First-principles data

HSE12 predicts that a Sn$_{4}$GeTe$_{5}$(100) slab in I4 (19.7-Å-thick slab) has an IP of 4.57 eV. r2SCAN meta-GGA predicts that Mg$_{\mathrm{Ni}}$ in 2H-barium nickelate in P6$_{3}$/mmc (1 out of 6) has a lattice parameter along the a axis of 5.647 Å, a c lattice constant of 4.847 Å, a mean distance between the dopant and its 6 nearest neighbours of 2.047 Å and a change in average atomic volume of 1.321 %. r2SCAN+SOC gives Sc substituting for Ti (site 1 of 3) in Ti5Ge in C2/m (1 in 30) a density of states within about 0.4 eV of the Fermi energy of 1.127 states/eV per atom. HSE06 hybrid DFT gives a film, in (001) orientation, of CoTi$_{2}$ (approximately 10 Å thick, {100} in cubic notation, with zirconium replacing the outermost titanium) a workfunction of 3.79 eV. HSEsol predicts that a Co$_{2}$RuMo$_{3}$Si$_{3}$(11$\bar{2}$0) slab in P3m1 (3.9-Å-thick slab) (remark: doubtful: it includes the strain energy of another functional's geometry) has a surface energy σ of 2.38 J m-2. r2SCAN+SOC gives Ag$_{5}$Pt$_{7}$ in P2/m (remark: doubtful: it includes the strain energy of another functional's geometry) a formation energy per atom of 0.02 eV per atom. optB88-vdW predicts that a Pd$_{3}$Pt$_{3}$Mo(0001) slab in P6$_{3}$/m (6.7-Å-thick slab) has a density of states within about 0.2 eV of the Fermi energy of 0.829 states/eV per atom. SCAN+rVV10 gives a free-standing 2D crystal of SnPdSe$_{4}$ in C2/m (1-layer) an energy of cleavage of 0.34 J m-2.